Crystal, Space group, System, Functional, Remark, Result
strontium indate (SrIn₂O₄), Pnma, "(010) biaxial strain, ε = -2%", r2SCAN, -, lowest zone-centre optic mode frequency (negative when imaginary) 74.42 1/cm; mean clamped-ion dielectric constant 4.173; static refractive index n(0) averaged over directions 2.043
CuAgCdSnS2Te2, C2, -, PBEsol, -, lowest zone-centre optic mode frequency (negative when imaginary) 31.05 1/cm
Zr₂Ir₃Al₂, R-3m, -, PET-OMat-S (machine-learned potential), -, lowest zone-centre optic mode frequency (negative when imaginary) 79.18 1/cm
MgZn₆Se₆Te, R3m, -, PET-OMat-S+D3(BJ) (machine-learned potential), -, lowest zone-centre optic mode frequency (negative when imaginary) 23.10 1/cm; mean phonon thermal conductivity κph at a temperature of 300 K 6.680 W/(m·K); lattice thermal conductivity perpendicular to the c axis at 300 K 7.326 W/(m·K); lattice thermal conductivity parallel to c (300 K) 5.387 W/(m·K); directionally averaged lattice thermal conductivity at 300 K without isotope scattering 6.923 W/(m·K)
L12 ZrAl3, Pm-3m, at 12 GPa, HSE06, -, lowest zone-centre optic mode frequency (negative when imaginary) 252.3 1/cm
MgCd2AsClI2, Pm, -, r2SCAN, -, lowest zone-centre optic mode frequency (negative when imaginary) 26.18 1/cm; mean clamped-ion dielectric constant 4.618; static refractive index n(0) averaged over directions 2.149
ordered InSe₀.₇₅S₀.₂₅, R3m, [11-20] axis strained uniaxially by -1%, MACE-MPA-0+D3(BJ) (machine-learned potential), -, lowest zone-centre optic mode frequency (negative when imaginary) 16.84 1/cm
Nb₃Ru₄Cu, I4/mmm, -, HSE06, -, lowest zone-centre optic mode frequency (negative when imaginary) 107.5 1/cm
aluminum monoxycarbide (Al₂CO), P-4m2, -, MACE-MPA-0 (machine-learned potential), -, lowest zone-centre optic mode frequency (negative when imaginary) 282.0 1/cm
In₃BN₄, P-43m, -, SOGGA, -, lowest zone-centre optic mode frequency (negative when imaginary) 119.6 1/cm
Ta₅TiN₆, Imm2, -, PBEsol, -, lowest zone-centre optic mode frequency (negative when imaginary) 147.1 1/cm; electron-phonon mass enhancement parameter λ 0.207; mean free path of electrons at 300 K 17.00 nm
CaSnF6, Fm-3m, at 4 GPa, r2SCAN, -, lowest zone-centre optic mode frequency (negative when imaginary) -78.66 1/cm; mean clamped-ion dielectric constant 1.861; static refractive index n(0) averaged over directions 1.364; birefringence (ne − no) 0.000
MnAgZnIn, P4mm, -0.75% uniaxial strain along [110], PBEsol, doubtful: it relaxed to a cell whose proportions differ from the given one's by over 8%, lowest zone-centre optic mode frequency (negative when imaginary) 76.02 1/cm
AcF₂I, P-3m1, [1-100] axis strained uniaxially by -1.6%, rVV10, -, lowest zone-centre optic mode frequency (negative when imaginary) 34.26 1/cm
BaMgGa₃, I-4m2, -, HSE06, -, lowest zone-centre optic mode frequency (negative when imaginary) 82.09 1/cm
TaRu3In2, P4/mmm, -, HSE06, -, lowest zone-centre optic mode frequency (negative when imaginary) 84.68 1/cm